First-principles data

* In2AlF6 in C2/m, no. 12: r2SCAN meta-GGA volume 13.8 Å³/atom
* Fe7Pt in Pmmm, no. 47: PET-OMat-S (machine-learned potential) shear modulus (Hill average) 71.03 GPa, Young's modulus (Hill average) 179.4 GPa, Poisson's ratio (Hill average) 0.263, longitudinal speed of sound in a polycrystal 4.729 km/s, transverse speed of sound in a polycrystal 2.682 km/s, elastic Debye temperature 384.4 K
* LiNbO3-type ZnGeO3 in R3c, -2.4% biaxial strain in the (11-20) plane, other dimensions held: rigid-ion Morse (force field) energy relative to the unstrained cell 20.39 meV/atom, mean in-plane stress, positive in tension -15.31 GPa
* C5H4N2O3Se2 in P-1, at 3 GPa: HSE06+D3 longest distance from C to its first shell of neighbours 1.492 Å, change in volume -13.53 %